DFT results

Ga6P3As2Sb (Cm, #8), neutral missing Ga atom (site 1 of 6), 36-atom cell, chemical potentials of the pure elements | PET-OMat-S (machine-learned potential) | formation energy 3.21 eV
Pb3Sn2Se2Te3 (C2/m, #12), (100) slab, 12.7-Å-thick slab | SCAN+rVV10 | ionization energy 4.43 eV
RhCo (I41/amd, #141), (100) slab, 3.6-Å-thick slab | PBEsol | net magnetic moment 1.44 μB/atom
Fe3CoP4 (Pm, #6), Pt replacing Co, sublattice concentration 1/4 | PET-OMat-S (machine-learned potential) | substitution energy 0.85 eV
HfTi2N (Cmmm, #65), (100) slab, 6.8-Å-thick slab | HSE06 (remark: doubtful: it includes the strain energy of another functional's geometry) | surface energy 2.11 J/m2
PdSnSe4 (C2/m, #12) | HISS | calculated band gap 0.56 eV
Pd3In2S2 (R-3m, #166), O replacing S, sublattice concentration 1/8 | PBEsol | density of states within about 0.4 eV of the Fermi level 0.430 states/eV per atom
TaAgPt3 (Cm, #8) | PBEsol | volume 15.6 Å³/atom
Hf2Ti3CN4 (I4mm, #107) | r2SCAN | density of states within about 0.4 eV of the Fermi level 0.358 states/eV per atom
Ga4Al2PSb5 (P3m1, #156), Ge replacing Ga (site 4 of 4), sublattice concentration 1/12 | PBEsol | substitution energy 0.96 eV
Zr6TiVN2 (Cm, #8) | PBEsol+DMFT | largest lasting moment of a d shell in the paramagnet 0.482 μB | largest instantaneous moment of a d shell 1.939 μB | mass enhancement of the quasiparticles 1.137
tetragonal ZnV2O4, Cd replacing Zn, sublattice concentration 1/4 | HSE06 (remark: not the ground state) | density of states within about 0.4 eV of the Fermi level 0.001 states/eV per atom | net spin moment of the cell 16 μB | largest spin moment on one atom 1.667 μB